Ti<sub>7</sub>PNS<sub>15</sub> (R3m) / a learned potential, on a structure that the potential relaxed and DFT didn't / volume after relaxation with a machine-learning interatomic potential instead of DFT: 20.25 Å3/atom / E<sub>f</sub> (MLIP energy and geometry, not DFT-relaxed): -1.132 eV per atom / ML-potential decomposition energy (negative if stable, structure relaxed by the potential and not by DFT): 125 meV per atom
Mg2Zr7O2N7 (I4/mmm) / a learned potential, on a structure that the potential relaxed and DFT didn't / volume after relaxation with a machine-learning interatomic potential instead of DFT: 11.44 Å3/atom / E<sub>f</sub> (MLIP energy and geometry, not DFT-relaxed): -2.116 eV per atom / ML-potential decomposition energy (negative if stable, structure relaxed by the potential and not by DFT): 65 meV per atom